According to r²SCAN, interstitial B at the metastable form of the Σ5 (310)[001] symmetric tilt grain boundary in θ-CuAl2 (most stable solute configuration, Γ = 1/0.91 atoms/nm²) has a distance from the B solute to the nearest Al atom of 2.11 Å, a distance from the B solute to the nearest Cu atom of 2.41 Å and a B solute Voronoi volume of 12.0 Å³.